Calculated properties

- B3 aluminum arsenide, -2.4% (110) biaxial strain: r2SCAN meta-GGA calculated band gap 1.43 eV [measured: unstrained AlAs (F-43m): band gap 2.17 eV (300 K, indirect)]